{"formula": "formation of Ir(CH₂CHCH₂)(CO)₂* and CO* from Ir(CH₂CHCH₂)(CO)₃* on iridium (111) precovered with NH at an areal density of 5.6 × 10¹⁴ cm⁻²", "case": "1.61 nm² cell", "xc": "harmonic transition-state theory on RPBE//rev-vdW-DF2", "remark": "a bond is so stretched that an adsorbate may be little more than its pieces; a ligand is bound by another atom than usual; the layer rearranges into a higher form than its reference, and a lower one may exist; an adsorbed state may be short-lived; the layer has a lower arrangement that the search missed; the search may have missed a lower arrangement of the layer; may be too fast, as any rise to the separated fragments isn't counted", "log10 of the forward rate constant in s⁻¹ (200 °C)": 12.3, "log10 of the forward rate constant in s⁻¹ (300 °C)": 12.3, "log10 of the forward rate constant in s⁻¹ (400 °C)": 12.4}
{"formula": "gaseous InH3(NMe3)", "case": "name: trihydrido(trimethylamine)indium", "xc": "binary-encounter-Bethe (BEB) theory on G0W0 levels//ωB97X-D3(BJ)", "remark": "this method missed its lab check", "peak total electron-impact ionization cross section [Å²]": 17.0}
{"formula": "diffusion of the pair of substitutional Mn and a vacancy on Si sites along the Σ11 (113)[1-10] symmetric tilt grain boundary in fluorite NiSi2", "xc": "DFT (PBEsol)", "remark": "not checked against measurements", "segregation energy from the same defect in bulk NiSi2 (negative if bound) [eV]": -0.65}
{"formula": "O-vacancy diffusion along the (100) twin boundary in m-ZrO₂", "case": "charge +2", "xc": "DD-PBE0", "remark": "the same calculation in r2SCAN missed its lab check; no finite-size charge correction", "migration barrier (along [010]) [eV]": 0.89, "migration barrier (along [001]) [eV]": 0.74, "migration barrier in the easiest direction minus the bulk's [eV]": 0.00}
{"formula": "reaction Rh(hfac)(CO)2(g) + 10/3 O3(g) + 5/2 H2(g) → Rh(s) + 7 CO2(g) + 6 HF(g)", "case": "hfac: hexafluoroacetylacetonate", "xc": "CCSD(T) with measured sublimation enthalpies", "reaction enthalpy at 298 K [eV]": -31.19}
{"formula": "InGaZnO₄ (amorphous, quench rate = 3 K/ps)", "case": "Zn atom (bonded to 5 O; 3.79 Å from the defect) at an O vacancy (charge +2; the missing O was bonded to 2 In, 1 Ga and 1 Zn; nearest metals Zn at 2.3 Å, Ga at 2.3 Å, In at 2.4 Å, In at 2.4 Å and Zn at 3.7 Å)", "xc": "DFT (r2SCAN)", "remark": "not checked against measurements; a learned potential made the glass; without the cell's charged background, about 0.2 eV higher per unit of positive charge; with the core hole its sign may differ", "initial-state Zn 1s binding-energy shift (relative to its element's mean in the defect-free film) [eV]": 0.28, "initial-state Zn 1s binding-energy shift (relative to the same atom without the defect) [eV]": 0.12}
{"formula": "adsorbed Co(Me-amd) → adsorbed Co + adsorbed Me-amd on a mixed-terminated (Co/Si) CoSi₂(110) slab", "case": "Me-amd: N,N'-dimethylacetamidinate", "xc": "harmonic transition-state theory on rev-vdW-DF2", "remark": "this method missed its lab check on barriers", "log10 of the forward rate constant in s⁻¹ (200 °C)": 7.7, "log10 of the forward rate constant in s⁻¹ (300 °C)": 8.6, "log10 of the forward rate constant in s⁻¹ (400 °C)": 9.2, "log10 of the backward rate constant in s⁻¹ (300 °C, per site at unit coverages)": 4.5}
{"formula": "diffusion of the pair of substitutional Si and a vacancy on Ni sites along the coincidence interface of NiAl(110) with Si-terminated 3C-SiC(111)", "case": "matched at 10:14 surface cells, rotated by 10.9°, SiC strained by 1.4% and -0.6%", "xc": "DFT (PBEsol)", "remark": "the same calculation in r2SCAN missed its lab check; an idealized interface; a path might leave an antisite behind", "migration barrier (along [001]) [eV]": 3.20, "migration barrier (along [1-10]) [eV]": 2.95}
{"formula": "exchange reaction Pt(CH₃)₂F₄(g) + Al(CH₃)₃(g) → Pt(CH₃)₃F₃(g) + Al(CH₃)₂F(g)", "xc": "CCSD(T)//ωB97X-D3(BJ)", "remark": "not checked against measurements; a species has a lower, rearranged form", "reaction enthalpy at 298 K [kJ/mol]": -239.9}
{"formula": "amorphous InGaZnO_x (In/Ga/Zn molar ratio 5/1/6)", "case": "O atom (bonded to 1 Ga and 3 Zn at 1.86 to 2.11 Å), defect-free, quenched sample 7", "xc": "DFT (r2SCAN)", "remark": "such values missed their lab check; a learned potential made the glass", "quadrupole coupling C_Q of ¹⁷O [MHz]": -2.50, "field-gradient asymmetry η": 0.88}
{"formula": "SnS-type SnSiSe₂ monolayer, SiSe side up and SnSe side down", "case": "uniform polarization reversal at fixed lattice", "xc": "DFT-LDA", "remark": "not checked against measurements", "switching barrier [meV per 4-atom cell]": 86.98}
{"formula": "CuAl2", "sg": "I4/mcm", "case": "Ca on Al's site", "xc": "optB86b-vdW on r2SCAN geometries", "remark": "not checked against measurements", "solution energy (against bulk Ca and bulk Al) [eV]": 0.01}
{"formula": "MgZnO₂", "sg": "Pmc2₁, No. 26", "case": "H in an interstitial position (Hᵢ), an ordered alloy", "xc": "hybrid DFT (HSE06)", "distance from the H atom to its nearest neighbour, O (charge +1) [Å]": 0.96}
{"formula": "HfO₂", "sg": "Pca2₁, No. 29", "case": "In-on-Hf substitution (In_Hf), charge -2, spin 1/2, about C1 symmetry, nucleus: O with 2 Hf at 2.03 Å and 1 In at 2.15 Å, 2.15 Å from the atom with the most spin", "xc": "r2SCAN on HSE06 geometries", "remark": "this charge is never the stable one; the electron may be partly the host's own; in a test radical the isotropic part was over 25% off the all-electron value", "isotropic ¹⁷O hyperfine coupling a [MHz]": -104, "axial ¹⁷O hyperfine coupling b (A∥ = a + 2b) [MHz]": -8.01}
{"formula": "gaseous SnClBr2", "case": "name: dibromochlorotin", "xc": "binary-encounter-Bethe (BEB) theory on G0W0 levels//ωB97X-D3(BJ)", "remark": "not checked against measurements", "electron energy at the peak of the ionization cross section [eV]": 60}
{"formula": "amorphous InGaZnO_x (In/Ga/Zn molar ratio 3/1/1)", "case": "Zn atom (bonded to 5 O at 1.91 to 2.49 Å), defect-free, quenched sample 8", "xc": "DFT (r2SCAN)", "remark": "such values missed their lab check; a learned potential made the glass", "quadrupole coupling C_Q of ⁶⁷Zn [MHz]": -18.4, "field-gradient asymmetry η": 0.68}
{"formula": "TaC", "sg": "Fm-3m", "case": "Sn on Ta's site, rich limits set by the pure elements or spontaneous vacancies, ignoring other compounds", "xc": "optB86b-vdW on r2SCAN geometries", "remark": "not checked against measurements", "solution energy (Ta-rich, Sn from bulk Sn) [eV]": 4.89, "solution energy (C-rich, Sn from bulk Sn) [eV]": 4.30}
{"formula": "alpha-Al2O3", "sg": "R-3c", "case": "Mg on Al's site next to N on O's site, in its lowest form at each charge", "xc": "hybrid DFT (HSE06)", "remark": "the supercell may bias an open shell's anisotropy; not checked against measurements", "slope of the formation energy with tensile biaxial strain in the (001) plane (charge +1, Fermi level at the valence band top) [meV/%]": -183, "slope of the formation energy with tensile strain under uniaxial stress along [100] (charge +1, Fermi level at the valence band top, minimum over orientations) [meV/%]": -97, "slope of the formation energy with tensile strain under uniaxial stress along [100] (charge +1, Fermi level at the valence band top, maximum over orientations) [meV/%]": -42}
{"formula": "Ru(CO)₅* dissociation into Ru(CO)₄* and CO* on H-precovered Ru(0001) (7.5 H/nm²)", "case": "1.59 nm² cell", "xc": "harmonic transition-state theory on r2SCAN+rVV10//rev-vdW-DF2", "remark": "the same calculation in rev-vdW-DF2 missed its lab check on clean surfaces' barriers; may be too fast, as any rise to the separated fragments isn't counted", "log10 of the reaction probability per collision from the gas (300 °C, if the layer doesn't block it)": 0.0}
{"formula": "an O vacancy near the interface of Al2O3 on Si(001)", "case": "0.5 Å into the amorphous Al2O3 from interface 2, the lower (001) face of Si against Al2O3, at a site bonded to 1 Al + 1 Si, Fermi level at the VBM of Si, against O2 molecules", "xc": "DFT (r2SCAN)", "remark": "one site in one model; not checked against measurements", "formation energy (charge 0) [eV]": 5.01}
{"formula": "AlSb", "sg": "F4̄3m, No. 216", "case": "Cu_i at the 30° Al-core Shockley partial, Burgers vector 1/6⟨112⟩, line along ⟨110⟩, glide plane (111), core structure: glide set, with its core atoms paired along the line, one defect per 17.5 Å of line", "xc": "DFT (r2SCAN)", "distance from Cu to its nearest atom (at the core, charge +1) [Å]": 2.58, "Löwdin charge of Cu (at the core, charge +1) [e]": 0.74, "distance of its best site from the core's centre (charge +1) [Å]": 1.7, "excess Voronoi volume of its best site in the clean core (charge +1) [%]": 3.0}
{"formula": "gaseous Y(NH2)(OEt)2", "case": "name: amidodiethoxoyttrium", "xc": "G0W0@ωB97X-D3(BJ)//ωB97X-D3(BJ)", "remark": "not checked against measurements", "binding energy of occupied level 13 (counted from the highest, with levels of like energy grouped) [eV]": 24.7, "binding energy of occupied level 14 (counted from the highest, with levels of like energy grouped) [eV]": 28.9, "binding energy of occupied level 15 (counted from the highest, with levels of like energy grouped) [eV]": 32.0, "binding energy of occupied level 16 (counted from the highest, with levels of like energy grouped) [eV]": 32.5}
{"formula": "diamond-cubic Ge", "case": "Ga-vacancy complex (Va_Ge–Ga_Ge), at the measured lattice, charge -2, spin 1/2, about Cs symmetry, nucleus: Ga with 3 Ge at 2.43 Å, part of the defect, 3.73 Å from the atom with the most spin", "xc": "hybrid DFT (HSE06)", "remark": "probably depends on the cell's size; sensitive to the k-mesh; the isotropic part lacks core polarization", "isotropic ⁶⁹Ga hyperfine coupling a [MHz]": -14.0, "axial ⁶⁹Ga hyperfine coupling b (A∥ = a + 2b) [MHz]": 2.21}
{"formula": "gas-phase dissociative electron attachment e⁻ + BMe3(OMe2) → BMe2(OMe2)⁻ (as loosely held pieces) + CH3", "xc": "PBE0-D3(BJ)//ωB97X-D3(BJ)", "remark": "not checked against measurements", "thermochemical threshold energy at 0 K [eV]": 4.31}